First-principles data

* pristine (110) facet of W, ordered monolayer of the carboxylic acid C8H8O2 (R-COOH → RCOO* + ½ H2, R = benzyl), Γ = 4.72 molecules nm⁻², 2/cell: r2SCAN+rVV10 on rev-vdW-DF2 geometries (remark: this kind of calculation missed its lab check; such changes were mostly too negative; a carboxylate has bent over, and binds through its carbon too) Φ$_{coated}$ − Φ$_{uncoated}$ -1.59 eV
* pristine (111) facet of Rh, ordered monolayer of the phosphonic acid C2H7O3P (R-PO(OH)2 → RPO3H* + ½ H2, R = ethyl), Γ = 4.02 molecules nm⁻², 1/cell: rev-vdW-DF2 (remark: this kind of calculation missed its lab check; such changes were mostly too negative) Φ$_{coated}$ − Φ$_{uncoated}$ -1.62 eV
* pristine (111) facet of Ag, ordered monolayer of the phosphonic acid C11H25O3P (R-PO(OH)2 → RPO3H* + ½ H2, R = undecyl), Γ = 3.97 molecules nm⁻², 2/cell: r2SCAN+rVV10 on rev-vdW-DF2 geometries (remark: this kind of calculation missed its lab check; such changes were mostly too negative) Φ$_{coated}$ − Φ$_{uncoated}$ -0.45 eV
* bare wurtzite ZnO(10-10), ordered monolayer of the carboxylic acid C11H5F17O2 (R-COOH → RCOO* + H*, R = 1H,1H,2H,2H-perfluorodecyl, H* on a surface anion), 2.98 molecules per nm², 1 per cell: optB88-vdW on rev-vdW-DF2 geometries (remark: this kind of calculation missed its lab check; such changes were mostly too negative) WF shift vs. uncoated substrate (flat-band vacuum-level step) 0.43 eV
* bare tetragonal SrTiO3(001), SrO-ended, ordered monolayer of the carboxylic acid C13H26O2 (R-COOH → RCOO* + H*, R = dodecyl, H* on a surface anion), Γ = 4.95 molecules nm⁻², 3/cell: rev-vdW-DF2 (remark: this kind of calculation missed its lab check; such changes were mostly too negative; includes a rearrangement of the surface) WF shift vs. uncoated substrate (flat-band vacuum-level step) 1.98 eV
* bare GaN(10-10), ordered monolayer of the sulfonic acid C10H5F17O3S (R-SO3H → RSO3* + H*, R = 1H,1H,2H,2H-perfluorodecyl, H* on a surface anion), 2.03 molecules per nm², 1 per cell: optB88-vdW on rev-vdW-DF2 geometries (remark: this kind of calculation missed its lab check; such changes were mostly too negative) WF shift vs. uncoated substrate (flat-band vacuum-level step) 0.46 eV
* pristine MgO(100), ordered monolayer of the alcohol C4H10O (R-OH → RO* + H*, R = butyl, H* on a surface anion), Γ = 3.25 molecules nm⁻², 2/cell: rev-vdW-DF2 (remark: this kind of calculation missed its lab check; such changes were mostly too negative; protons moved, so the layer isn't quite the equation's product) WF shift vs. uncoated substrate (flat-band vacuum-level step) -0.05 eV
* clean monoclinic HfO$_{2}$($\bar{1}$11), ordered monolayer of the carboxylic acid C8H8O2 (R-COOH → RCOO* + H*, R = benzyl, H* on a surface anion), Γ = 2.29 molecules nm⁻², 1/cell: optB88-vdW on rev-vdW-DF2 geometries (remark: this kind of calculation missed its lab check; such changes were mostly too negative) WF shift vs. uncoated substrate (flat-band vacuum-level step) -1.32 eV
* pristine AlN(10$\bar{1}$0), ordered monolayer of the phosphonic acid C11H25O3P (R-PO(OH)2 → RPO3H* + H*, R = undecyl, H* on a surface anion), Γ = 2.59 molecules nm⁻², 2/cell: rev-vdW-DF2 (remark: this kind of calculation missed its lab check; such changes were mostly too negative; protons moved, so the layer isn't quite the equation's product) WF shift vs. uncoated substrate (flat-band vacuum-level step) 1.63 eV
* bare Ti(0001), ordered monolayer of the carboxylic acid C11H5F17O2 (R-COOH → RCOO* + ½ H2, R = 1H,1H,2H,2H-perfluorodecyl), 2.25 molecules per nm², 1 per cell: BEEF-vdW on rev-vdW-DF2 geometries (remark: this kind of calculation missed its lab check; r2SCAN+rVV10's magnetism here may be an artefact; such changes were mostly too negative; a carboxylate has bent over, and binds through its carbon too; without spin, though the layer may be magnetic) Φ$_{coated}$ − Φ$_{uncoated}$ -0.83 eV
* pristine TiN(100), ordered monolayer of the phosphonic acid C11H23O3P (R-PO(OH)2 → RPO3H* + ½ H2, R = undec-10-enyl), Γ = 3.74 molecules nm⁻², 1/cell: BEEF-vdW on rev-vdW-DF2 geometries (remark: this kind of calculation missed its lab check; such changes were mostly too negative) Φ$_{coated}$ − Φ$_{uncoated}$ 0.79 eV
* bare Au(111), ordered monolayer of the amine C6H7N (R-NH2 → RNH2*, R = phenyl), 4.58 molecules per nm², 2 per cell: r2SCAN+rVV10 on rev-vdW-DF2 geometries (remark: this kind of calculation missed its lab check; such changes were mostly too negative; without the herringbone reconstruction; no molecule is bonded to the surface) Φ$_{coated}$ − Φ$_{uncoated}$ -0.63 eV